First-principles data

Crystal  Symmetry  System  Theory  Remark  Result
tetragonal KRbBr₂F₂  I4mm, #107  -  r2SCAN+D4  -  cell volume per atom 25 Å³/atom
Ag2PtF6  R-3  +0.75% shear strain between [1-100] and [0001]  HSE  doubtful: it relaxed to a cell whose proportions differ from the given one's by over 8%  calculated smallest direct gap 4.518 eV; elastic strain energy -0.011 meV per atom; shear stress σ_s 0.024 GPa
Cs2MgI2Cl2  I4/mmm  -2.25% uniaxial strain along [100]  r2SCAN+D3(BJ)-ATM  without LO-TO splitting  ω_max(Γ) 213 cm⁻¹
monoclinic CaCu₂Sn₂  C2/m, #12  -0.5% uniaxial strain along [001]  r2SCAN+D3(BJ)  -  cell volume per atom 21 Å³/atom
Ti3SeS5  R3  -  HSE06+D3(BJ)  -  calculated bandgap energy 0.2 eV
hexagonal SrMgAl₄  P6/mmm, #191  -  PET-MAD-S 1.6 (machine-learned potential)  -  cell volume per atom 22 Å³/atom
monoclinic Mg₄CdZnO₆  P2/m, #10  -  optB88-vdW  -  calculated bandgap energy 2.6 eV
tetragonal ScRhIn₅  P4/mmm, #123  -  PET-OMAD-S (machine-learned potential)  without LO-TO splitting  ω_max(Γ) 203 cm⁻¹